Computed values

Task: estimate the RPBE result for a regular Si-Si bond near the SiO2/Si(001) interface (model 2) (1.9 Å into the Si from interface 1, total charge 0, reaction: Si-Si + NH3 → Si-NH2 + H-Si) (remark: one path at one site in one model; an end point may not be fully relaxed; not checked against measurements).
Answer: ΔEFS vs. neutral site + NH3(g) 0.88 eV